We ran HSE06 on r2SCAN geometries on an H atom (neighbours In at 2.28 Å (which has 5 O); nearest O at 1.90 and 2.48 Å) with the most spin in its sphere at an O vacancy holding two H (charge +1; as two H on metals; the missing O was bonded to 2 In and 1 Ga; nearest metals Ga at 1.7 Å, In at 2.0 Å, In at 2.4 Å, Ga at 3.3 Å and Zn at 3.9 Å) in low-density amorphous InGaZnO4 (4.75 g/cm³) (remark: a learned potential made the glass; the structure isn't a minimum in HSE06; this form is never the stable one in HSE06) and found that its A_iso(¹H) is 1081 MHz, its smallest-magnitude principal value of the ¹H hyperfine tensor is 1075 MHz, its principal value of A(¹H) with the second-largest magnitude is 1082 MHz and its ¹H A-tensor principal value (largest by absolute value) is 1085 MHz.